Simulation summary

a-InGaZnO₄ obtained at a quenching rate of 3 K ps⁻¹, O atom (bonded to 3 In and 1 Zn; 2.73 Å from the defect) at an O vacancy holding one H (charge -1; as H on metal; the missing O was bonded to 1 In, 1 Ga and 1 Zn; nearest metals In at 1.7 Å, Ga at 1.8 Å, Zn at 2.1 Å, Zn at 2.8 Å and Ga at 3.1 Å)
functional: DFT (r2SCAN)
remark: not checked against measurements; a learned potential made the glass; metals trap two of the electrons, and in HSE06 such forms are almost never as stable as charge +1; without the cell's charged background, about 0.2 eV higher per unit of positive charge; with the core hole its sign may differ
initial-state contribution to the O 1s binding energy shift from the average over O atoms in the defect-free film: -0.35 eV
ΔE_B(O 1s, initial state) with respect to the same site in the defect-free cell: -0.06 eV